PBEsol run on tetragonal Hf0.5Zr0.5O2 (P42/nmc) whose cation sites are 3.12% Y and 3.12% Gd and whose O sites are 1.56% vacant for charge compensation, no applied stress, one SQS realization with cell contents Hf15Zr15YGdO63 (remark: the same calculation in r2SCAN+rVV10 missed its lab check) finished: tr(ε^S)/3 (static, relative) = 49.6, smallest principal value of εr^S (static) = 22.3, intermediate principal static dielectric constant (strain-clamped) = 57.4, largest principal static εr at constant strain = 69.0
PBEsol run on rutile cell of 8 TiO2 formula units with 2 Ti replaced with Al and 1 O atom removed, monodomain (110) epilayer, +1% biaxial strain, most stable arrangement identified, sp. gr. Cm, ideal rutile crystal axes a ≤ b, constant-strain conditions at 0 K (remark: the same calculation in r2SCAN+rVV10 missed its lab check; undoped rutile TiO2 comes out much too soft) finished: mean static relative permittivity = 63.1, static k value in the film thickness direction = 32.7, εa(0) = 35.3, static dielectric constant along b = 35.3, zero-frequency relative permittivity for E ∥ c = 119